Simulation summary

According to rVV10, a nanosheet of SiBiTe3 (R-3) (layer count 1) has a hole effective mass (harmonic mean over directions) of 0.798 m0. At the r2SCAN+D4 level, a nanosheet of MgAl2Se4 (R-3m) (2-layer) shows a hole effective mass (harmonic mean over directions) of 0.596 m0.